- TiN(100) (clean surface), surface Ti atom (bonded to 5 N, and to N of the adsorbate; 0.3 Å above the adsorbate-free surface's top heavy atom) beside the adsorbed product of the step SiH3* → SiH2* + H* (earlier: SiH3(NiPr2) dissociates at its bond to NiPr2), coverage 0.86 per nm²: PBEsol ΔSCF on r²SCAN+rVV10 geometries (remark: its lab check passed, but had no case like this; its calibration, in a metal, may not carry over; the product may have lower forms) Ti 2p3/2 BE (vs. E_F, one-point calibration to experiment) 455.21 eV
- clean (101)-oriented anatase-type TiO2 surface, surface Ti atom (bonded to 5 O, and to As of the adsorbate; 0.8 Å below the adsorbate-free surface's top heavy atom) beside intact adsorbed AsH3, coverage 0.86 per nm²: PBEsol ΔSCF on r²SCAN+rVV10 geometries (remark: its lab check passed, but had no case like this; its calibration, in a metal, may not carry over; less sure for a transition metal in a compound) Ti 2p3/2 binding energy (referenced to the vacuum level of the adsorbate-free surface, calibrated to one measured line) 462.88 eV
- orthorhombic Hf0.5Zr0.5O2 capacitor with TiN(111) electrodes and an excess of 5.6 oxygen atoms per nm², Ti atom (bonded to 4 N at 2.05 to 2.13 Å and 2 O at 2.14 to 2.21 Å; bonded to the added N; in the electrode's outer plane that the polarization points towards) at interstitial N (1.5 Å outside the electrode's outer plane that the polarization points towards) in a stack: r²SCAN ΔSCF (remark: atoms' shifts narrowly missed their lab check; one small model of the interface; the oxide has a head-to-head domain wall; includes a wider rearrangement of the stack) Fermi-level-referenced Ti 2p3/2 binding energy (calibrated with one measured line) 454.87 eV, Ti 2p binding energy shift with respect to the average peak position within the electrode without the defect -0.28 eV
- clean C54-TiSi2(001), Ti atom (in C9H24N3Ti; bonded to 3 N, and to 2 Si and Ti of the surface) of reacted Ti(NEtMe)4 (split into C9H24N3Ti (on Si and Ti) and C3H8N (on Ti)), coverage 0.64 per nm²: PBEsol ΔSCF on r²SCAN+rVV10 geometries (remark: its lab check passed, but had no case like this; the thin slab distorts; the surface is metastable, as it has a lower form; its calibration, in a metal, may not carry over; other products may be lower; less sure for a transition metal in a compound) Ti 2p3/2 BE (vs. E_F, one-point calibration to experiment) 454.68 eV